compound  system  theory  remark  result
activated complex for oxygen diffusion into the (111) face of NiSi terminated by nickel and silicon  axes b < a < c, 1.3 O atoms/nm², between its most stable site on the surface and that up to 2.15 Å deep  rev-vdW-DF2  the saddle leads to a state with a displaced host atom  height of O above the clean surface's top atoms -2.26 Å; distance from O to the nearest Si 1.74 Å; distance from O to the nearest Ni 1.97 Å; Bader charge of O -1.55 e
Al/Ru-terminated RuAl(110) with one Ru atom 4.2 Å below the surface replaced by O  O relaxes off the site  rev-vdW-DF2  -  height of O above the clean surface's top atoms -4.75 Å; displacement of O from the lattice site 1.15 Å; distance from O to the nearest Al 1.86 Å; distance from O to the nearest Ru 2.27 Å; Bader charge of O -1.42 e; largest displacement of a host atom 0.09 Å
O_Cu in Cu(111) (site depth 2.1 Å)  O relaxes off the site  rev-vdW-DF2  -  height of O above the clean surface's top atoms -2.61 Å; displacement of O from the lattice site 0.87 Å; distance from O to the nearest Cu 2.04 Å; Bader charge of O -0.97 e; largest displacement of a host atom 0.08 Å
O in place of one Rh atom 4.3 Å below the Rh(111) surface  O relaxes off the site  rev-vdW-DF2  -  height of O above the clean surface's top atoms -4.65 Å; displacement of O from the lattice site 1.03 Å; distance from O to the nearest Rh 2.00 Å; Bader charge of O -0.75 e; largest displacement of a host atom 0.07 Å